Calculated properties

Ta in Im-3m, neutral Ta interstitial, 32-atom cell, from the pure elements by r2SCAN meta-GGA => formation energy 6.9 eV
ordered Sn0.5Si0.5C in No. 156, C(Si)^{0} (site 1 of 3), 36 atoms per supercell, pure elements as reference by AM05 (remark: doubtful: it includes the strain energy of another functional's geometry) => formation energy 5.1 eV
C1 N1 Nb1 W1 in No. 25, v(C)^{0}, 32 atoms per supercell, pure elements as reference by MACE-MPA-0 (machine-learned potential) => formation energy 1.2 eV
Al3 As7 Ga4 in No. 8, v(Al)^{0} (site 1 of 3), 42 atoms per supercell, pure elements as reference by DFT-LDA (remark: doubtful: it includes the strain energy of another functional's geometry) => formation energy 4.2 eV
Al1 Cu1 Ni1 in No. 156, Cu(Ni)^{0}, 27 atoms per supercell, pure elements as reference by GGA-PBEsol => formation energy 0.2 eV
IrCu5Al6 in Pmmm, neutral Cu vacancy (next to 8 Al and 6 Cu), 24-atom cell, from the pure elements by DFT-LDA (remark: doubtful: it includes the strain energy of another functional's geometry) => formation energy 0.5 eV
A15 Mo3Os in No. 223, Os(Mo)^{0}, Os-rich limit, 32-atom supercell by r2SCAN meta-GGA => formation energy 0.3 eV
ordered AlSe0.75S0.25 in No. 156, v(Se)^{0} (site 1 of 3), 32 atoms per supercell, pure elements as reference by PBE+D3(BJ) => formation energy 3.2 eV